DFT results

Formula	Space group	Theory	net spin moment [μB per atom]
BiMgK	#129	HSE06 hybrid DFT	0.00